Compound	Symmetry	System	Theory	Remark	Result
Ge1 O8 Si3	Pmmm	+0.75% [001]/[100] shear strain	SevenNet-l3i5 (machine-learned potential)	-	wavenumber of the lowest-lying optical phonon at the Brillouin zone centre (negative if imaginary) 191.3 cm-1
Cd1 Mn2 O4	I4$_1$/a	-	SevenNet-0 (machine-learned potential)	not the ground state	wavenumber of the lowest-lying optical phonon at the Brillouin zone centre (negative if imaginary) 110.5 cm-1
C	R-3m	+1% [11-20] uniaxial strain	LDA	-	wavenumber of the lowest-lying optical phonon at the Brillouin zone centre (negative if imaginary) 21.50 cm-1
TaW2Mo3C6	P3m1	-	MACE-MPA-0 (machine-learned potential)	-	wavenumber of the lowest-lying optical phonon at the Brillouin zone centre (negative if imaginary) 54.59 cm-1
Cu2 Ga1 In1 O4	P-3m1	(0001) plane strained biaxially by -2.4%	MACE-MPA-0+D3(BJ) (machine-learned potential)	-	wavenumber of the lowest-lying optical phonon at the Brillouin zone centre (negative if imaginary) 36.40 cm-1
Mo1 Se4 W1	-	nanosheet, +2.4% uniaxial strain along the shortest lattice vector, other dimensions fixed	Stillinger-Weber (force field)	-	wavenumber of the lowest-lying optical phonon at the Brillouin zone centre (negative if imaginary) 121.8 cm-1
calcite-type FeBO$_3$	-	-	r2SCAN	not the ground state	wavenumber of the lowest-lying optical phonon at the Brillouin zone centre (negative if imaginary) 202.2 cm-1
rock-salt TiC	Fm-3m	(001) plane strained biaxially by -0.75%	MEAM (force field)	-	wavenumber of the lowest-lying optical phonon at the Brillouin zone centre (negative if imaginary) 674.0 cm-1
NiAs-type PtBi	P63/mmc	-	PBEsol	-	wavenumber of the lowest-lying optical phonon at the Brillouin zone centre (negative if imaginary) 69.60 cm-1
Cu2 Li1 Na1 Se2	P4mm	-1.5% [001] uniaxial strain	PBEsol	-	wavenumber of the lowest-lying optical phonon at the Brillouin zone centre (negative if imaginary) 62.56 cm-1
Hf1 O6 Sr2 Ti1	I4/m	-	MACE-MPA-0+D3(BJ) (machine-learned potential)	-	wavenumber of the lowest-lying optical phonon at the Brillouin zone centre (negative if imaginary) -37.12 cm-1
anatase-type ZrO$_2$	-	-	PBE	-	wavenumber of the lowest-lying optical phonon at the Brillouin zone centre (negative if imaginary) 120.1 cm-1
Ag1 F2 H1	R-3m	-	PBEsol	-	wavenumber of the lowest-lying optical phonon at the Brillouin zone centre (negative if imaginary) 108.2 cm-1; average high-frequency dielectric constant 2.477
As1 Ni2 P1	P-6m2	-	LDA	-	wavenumber of the lowest-lying optical phonon at the Brillouin zone centre (negative if imaginary) 116.6 cm-1
CrMoN2	P4/mmm	-	MACE-MPA-0 (machine-learned potential)	-	wavenumber of the lowest-lying optical phonon at the Brillouin zone centre (negative if imaginary) -167.3 cm-1
Ga1 In1 N2	Pmc2$_1$	-1.5% [010] uniaxial strain	PET-MAD-S 1.6 (machine-learned potential)	-	wavenumber of the lowest-lying optical phonon at the Brillouin zone centre (negative if imaginary) 94.04 cm-1
In1 Pd1 Si4 Y2	P4/mmm	-	PBE	-	wavenumber of the lowest-lying optical phonon at the Brillouin zone centre (negative if imaginary) -81.09 cm-1
AlB2-type ScB$_2$	-	+2% [11-20] uniaxial strain, lateral dimensions fixed	PBEsol	-	wavenumber of the lowest-lying optical phonon at the Brillouin zone centre (negative if imaginary) 415.4 cm-1
Ge3 Si12 Sn1	Cm	-	PET-MAD-S 1.6 (machine-learned potential)	-	wavenumber of the lowest-lying optical phonon at the Brillouin zone centre (negative if imaginary) 67.65 cm-1
NiSi2	Fm-3m	-	GFN1-xTB (tight binding)	-	wavenumber of the lowest-lying optical phonon at the Brillouin zone centre (negative if imaginary) 175.7 cm-1
chalcopyrite CdGeAs$_2$	I-42d	-	PET-OMat-S (machine-learned potential)	-	wavenumber of the lowest-lying optical phonon at the Brillouin zone centre (negative if imaginary) 39.38 cm-1
Ca2 O6 Pb1 Ti1	Fm-3m	-	PBEsol	-	wavenumber of the lowest-lying optical phonon at the Brillouin zone centre (negative if imaginary) -238.3 cm-1; average high-frequency dielectric constant 5.502
Fe3 Pd1	Fm-3m	-	EAM (force field)	-	wavenumber of the lowest-lying optical phonon at the Brillouin zone centre (negative if imaginary) 207.5 cm-1
InGaP2	P3m1	+3% shear strain between [11-20] and [1-100]	GFN1-xTB (tight binding)	-	wavenumber of the lowest-lying optical phonon at the Brillouin zone centre (negative if imaginary) 53.64 cm-1